{"formula": "NiMoSi", "sg": "F4̄3m", "case": "copper replacing nickel, substitution level 1/8", "xc": "PET-OMat-S (machine-learned potential)", "substitutional energy [eV]": 1.4}
{"formula": "Bi₄P₄Te₃S₃", "sg": "P2/m", "xc": "DFT-PBEsol", "remark": "doubtful: the cell and its end members may not have kept one structure", "excess enthalpy over a mechanical mixture of R3̄m Bi₂P₂Te₃ and R3̄m Bi₂P₂S₃ [meV atom⁻¹]": 4.310}
{"formula": "NiPtCo(112̄0) surface", "sg": "P3m1", "case": "film thickness 4.0 Å", "xc": "DFT-PBE", "mean distance to the closest neighbouring atom [Å]": 2.413, "slab thickness between the outermost nuclei [Å]": 2.708, "separation of the closest pair of atoms [Å]": 2.234}
{"formula": "magnesium oxide (MgO)", "case": "copper replacing magnesium, substitution level 1/16", "xc": "SevenNet-0 (machine-learned potential)", "substitutional energy [eV]": 4.6}
{"formula": "Ga₅Pd", "sg": "I4/mcm", "xc": "DFT-r2SCAN", "remark": "doubtful", "N(E) within ~0.4 eV of EF [states/eV per atom]": 0.214}
{"formula": "PtSTe", "sg": "P3m1", "case": "neutral platinum vacancy defect, calculated in a cell of 27 atoms", "xc": "DFT-r2SCAN", "N(E) within ~0.4 eV of EF [states/eV per atom]": 0.337}
{"formula": "GaIn₃Se₃S", "sg": "P3m1", "case": "neutral indium on the gallium site, 32-atom supercell, elemental reference states", "xc": "PBE+D3(BJ)", "energy of formation [eV]": 0.1}
{"formula": "SnInMg₂", "sg": "Cmmm", "xc": "DFT-PBE", "volume [Å³/atom]": 24}